Calculated properties

ωB97M-V/C-PCM//B3LYP-D4 predicts that the aqueous reaction NH2OH + Ga(OH)2(NHGa(OH)2(H2O))(H2O) → Ga(OH)2(ONH2)(H2O) + Ga(OH)2(NH2)(H2O) (undissociated molecules at 1 mol/L in pure water, no explicit solvent) (remark: checked against only a few measurements) has a reaction Gibbs energy Δ_rG at 25 °C of -30.5 kJ/mol. r2SCAN+rVV10 predicts that a free-standing (01-11) film of 6 cation layers cut from hexagonal (P-3m1) La2O3 (indexed using lattice parameters 3.9, 3.9 and 6.1 Å, 2×1 simulation cell, 5 HF per 55 Å² added to each of the two surfaces) (remark: not checked against measurements) has a bulk-referenced out-of-plane strain between cation planes 1 and 2 (labeled from the surface, two-face average) of 8.0 %, a bulk-referenced out-of-plane strain between cation planes 2 and 3 (labeled from the surface, two-face average) of 4.0 % and a bulk-referenced out-of-plane strain between cation planes 3 and 4 (labeled from the surface, two-face average) of -0.4 %.